With r2SCAN with a full core hole, we obtain for an O atom (neighbours Ga at 1.88 Å (which has 4 O), Ga at 1.89 Å (3 O), Ga at 1.92 Å (4 O); 3.01 Å from the defect) at an O vacancy (charge 0; the missing O was bonded to 1 In and 2 Ga; nearest metals Ga at 1.7 Å, In at 1.9 Å, Ga at 2.4 Å, In at 3.3 Å and Ga at 3.4 Å) in amorphous InGaZnO4 (cooled at 3 K/ps) (1 eV broadening, energy scale calibrated to ZnO's measured peak) (remark: not checked against measurements; a learned potential made the glass) a peak cross-section of the O K-edge absorption (1st of 3 peaks) of 1.08 Mb, a peak cross-section of the O K-edge absorption (2nd of 3 peaks) of 0.96 Mb and a peak cross-section of the O K-edge absorption (3rd of 3 peaks) of 0.97 Mb.